Tl6PbI8 in R-3, neutral I vacancy, I-rich | r²SCAN+rVV10 | energy of formation: 2.58 eV